Calculated properties

| formula | case | functional | closest titanium–oxygen distance, charge state +4 [angstrom] | closest titanium–oxygen distance, charge state +3 [angstrom] | closest titanium–oxygen distance, charge state +2 [angstrom] | closest titanium–oxygen distance, charge state +1 [angstrom] |
|---|---|---|---|---|---|---|
| rutile germanium oxide | Ti at an interstitial site | DD-RSH-CAM | 1.77 | 1.86 | 1.82 | 1.87 |